Calculated properties

Crystal  Case  Theory  Remark  Nearest-neighbor Au-Al distance (charge state -1) [Å]
rhombohedral perovskite LAO  interstitial Au atom (Au$_{\mathrm{i}}$)  r²SCAN  the guest may have taken a host atom's site  2.31